Within PBEsol, ScInSiGeO7 (P1, triclinic) (under biaxial strain of +2.4% in the (001) plane, other dimensions fixed) is found to have an average distance from each atom to its closest neighbor of 1.776 Å, a shortest In–neighbor distance in the first coordination shell of 2.101 Å and a d_max from In to its first coordination shell of 2.362 Å.
HfPdSe4 (P2/m, monoclinic) (under biaxial strain of +3% in the (100) plane, other dimensions fixed) was studied in rev-vdW-DF2, where its average distance from each atom to its closest neighbor equals 2.604 Å, its shortest Hf–neighbor distance in the first coordination shell equals 2.676 Å and its d_max from Hf to its first coordination shell equals 2.701 Å.
ZrC (Fm-3m, cubic) (with the lattice vectors of TiC) was studied in PBE, where its average distance from each atom to its closest neighbor equals 2.167 Å and its mean Zr-site bond distance (CN = 6) equals 2.167 Å.
Within PBEsol, Y2O2Se (I4/mmm, tetragonal) (with the lattice vectors of Sc2O2Se) is found to have an average distance from each atom to its closest neighbor of 2.307 Å and a mean Y-site bond distance (CN = 4) of 2.127 Å.
Within PBEsol, LiGaGe (P63mc, hexagonal) (under biaxial strain of +2% in the (0001) plane, other dimensions fixed) is found to have an average distance from each atom to its closest neighbor of 2.650 Å, a shortest Ga–neighbor distance in the first coordination shell of 2.586 Å and a d_max from Ga to its first coordination shell of 2.817 Å.
ordered Sn0.3Ge0.6Si0.1 (R3m, rhombohedral) (under biaxial strain of +1% in the (0001) plane, other dimensions fixed) was studied in PBEsol, where its average distance from each atom to its closest neighbor equals 2.530 Å, its shortest Si–neighbor distance in the first coordination shell equals 2.411 Å and its d_max from Si to its first coordination shell equals 2.595 Å.
V2ReRu (Fm-3m, cubic) (with the lattice vectors of Ta2ReRu) was studied in PBE, where its average distance from each atom to its closest neighbor equals 2.761 Å and its mean V-site bond distance (CN = 8) equals 2.761 Å.
SnGe (C2/m) (+2.25% biaxial strain in the (001) plane, other dimensions held) was studied in PBEsol, where its average distance from each atom to its closest neighbor equals 2.774 Å, its shortest Sn–neighbor distance in the first coordination shell equals 2.900 Å and its d_max from Sn to its first coordination shell equals 3.675 Å.
Within r2SCAN, Ag3In3Bi2 (Pm, monoclinic) (under biaxial strain of +2% in the (001) plane, other dimensions fixed) is found to have an average distance from each atom to its closest neighbor of 2.933 Å, a shortest Ag–neighbor distance in the first coordination shell of 2.882 Å and a d_max from Ag to its first coordination shell of 3.559 Å.
NaSnP (P63mc, hexagonal) (under biaxial strain of +3% in the (10-10) plane, other dimensions fixed) was studied in PBE, where its average distance from each atom to its closest neighbor equals 2.758 Å, its shortest Na–neighbor distance in the first coordination shell equals 2.993 Å and its d_max from Na to its first coordination shell equals 3.014 Å.
Within r²SCAN+rVV10, a two-dimensional (2D) nanosheet of GeSc2Se4 (biaxially strained in plane by +0.75%) is found to have an average distance from each atom to its closest neighbor of 2.633 Å, a geometric thickness (center to center of the outermost atoms) of 10.49 Å, a shortest Ge–neighbor distance in the first coordination shell of 2.593 Å and a d_max from Ge to its first coordination shell of 2.593 Å.
Mn2HgSi (Pmmm, orthorhombic) (with the lattice vectors of Mn2HgGe) was studied in PBE, where its average distance from each atom to its closest neighbor equals 2.642 Å and its mean Si-site bond distance (CN = 10) equals 2.637 Å.
A two-dimensional (2D) nanosheet of VTe2 (with the lattice vectors of TaTe2) was studied in PBE, where its average distance from each atom to its closest neighbor equals 2.723 Å, its geometric thickness (center to center of the outermost atoms) equals 3.388 Å and its mean V-site bond distance (CN = 6) equals 2.723 Å.
Within LDA, AlGa3N4 (Cm) (+3% shear strain between [001] and [010]) is found to have an average distance from each atom to its closest neighbor of 1.904 Å, a shortest Ga–neighbor distance in the first coordination shell of 1.917 Å and a d_max from Ga to its first coordination shell of 1.943 Å.
Within PBE+D3(BJ), TaMoAs2Cl2 (P-6m2, hexagonal) (with the lattice vectors of TaMoP2Cl2) is found to have an average distance from each atom to its closest neighbor of 2.536 Å and a mean As-site bond distance (CN = 3) of 2.564 Å.
Rh2Al5 (P63/mmc) (+1.5% biaxial strain in the (10-10) plane, other dimensions held) was studied in PBEsol, where its average distance from each atom to its closest neighbor equals 2.479 Å, its shortest Al–neighbor distance in the first coordination shell equals 2.453 Å and its d_max from Al to its first coordination shell equals 3.128 Å.